First-principles data

Within HSE06 hybrid DFT, hafnium-site niobium complexed with interstitial hydrogen in baddeleyite-type hafnium oxide (in its lowest form at each charge) (remark: the supercell may bias an open shell's anisotropy; not checked against measurements) is found to have a P_min (q = -1, EF at VBM), lowest principal value of the elastic dipole tensor Pij (P > 0 for expansion) of -4.5 eV, an intermediate principal component of the defect elastic dipole in charge state -1, Fermi energy at the valence-band maximum, positive for a defect that expands the host of 2.5 eV and a largest principal elastic dipole component, q = -1, Fermi level referenced to and set at the VBM (positive sign for lattice dilation) of 5.9 eV.

Aluminum-site beryllium complexed with aluminum-site beryllium in w-aluminum nitride (in its lowest form at each charge) was studied in HSE06 hybrid DFT (remark: not checked against measurements), where its P_min (q = -1, EF at VBM), lowest principal value of the elastic dipole tensor Pij (P > 0 for expansion) equals -10.7 eV, its intermediate principal component of the defect elastic dipole in charge state -1, Fermi energy at the valence-band maximum, positive for a defect that expands the host equals -6.2 eV and its largest principal elastic dipole component, q = -1, Fermi level referenced to and set at the VBM (positive sign for lattice dilation) equals -6.1 eV.

A silicon-site vacancy complexed with interstitial hydrogen in 3C-silicon carbide (in its lowest form at each charge) was studied in r2SCAN meta-GGA (remark: the spin is unsure; not checked against measurements), where its P_min (q = -1, EF at VBM), lowest principal value of the elastic dipole tensor Pij (P > 0 for expansion) equals 3.2 eV, its intermediate principal component of the defect elastic dipole in charge state -1, Fermi energy at the valence-band maximum, positive for a defect that expands the host equals 3.2 eV and its largest principal elastic dipole component, q = -1, Fermi level referenced to and set at the VBM (positive sign for lattice dilation) equals 6.5 eV.

B on Ga's site next to Sc on Ga's site in wurtzite GaN in P63mc (in its lowest form at each charge) was studied in DD-r2SCAN (remark: not checked against measurements), where its lowest eigenvalue of the elastic dipole tensor in charge state 0 (positive for lattice expansion) equals -11.2 eV, its intermediate principal elastic dipole component, charge 0 (sign convention: positive = expansive) equals -9.5 eV and its P1 in the 0 charge state (elastic dipole principal values ordered P1 ≥ P2 ≥ P3, positive for dilatation of the crystal) equals -7.8 eV.

Aluminum-site platinum in sapphire (alumina) (in its lowest form at each charge) was studied in HSE06 hybrid DFT (remark: the supercell may bias an open shell's anisotropy; not checked against measurements), where its P_min (q = -1, EF at VBM), lowest principal value of the elastic dipole tensor Pij (P > 0 for expansion) equals 13.3 eV, its intermediate principal component of the defect elastic dipole in charge state -1, Fermi energy at the valence-band maximum, positive for a defect that expands the host equals 23.8 eV and its largest principal elastic dipole component, q = -1, Fermi level referenced to and set at the VBM (positive sign for lattice dilation) equals 23.8 eV.